DFT results

C10H6Cd2O10 in C2/c by r2SCAN+rVV10 shifted to the HSE06 gap => refractive index in the long-wavelength limit 1.80, high-frequency relative permittivity 3.26, optical constant n at 589 nm 1.85, long-wavelength refractive-index anisotropy 0.184, birefringence at 589 nm 0.222, Abbe number 23
LaBi3O4Br4 in Amm2 by r2SCAN+rVV10 shifted to the HSE06 gap => refractive index in the long-wavelength limit 2.34, high-frequency relative permittivity 5.49, optical constant n at 589 nm 2.44, long-wavelength refractive-index anisotropy 0.161, birefringence at 589 nm 0.182, Abbe number 18
Ac2FeRhO6 in P2_1/c by r2SCAN+U shifted to the HSE06 gap => refractive index in the long-wavelength limit 2.38, high-frequency relative permittivity 5.69, optical constant n at 589 nm 2.53, long-wavelength refractive-index anisotropy 0.024, birefringence at 589 nm 0.031, Abbe number 9.8
C15H10BrFO2S in P-1 by r2SCAN+rVV10 shifted to the HSE06 gap => refractive index in the long-wavelength limit 1.89, high-frequency relative permittivity 3.57, optical constant n at 589 nm 1.98, long-wavelength refractive-index anisotropy 0.532, birefringence at 589 nm 0.663, Abbe number 12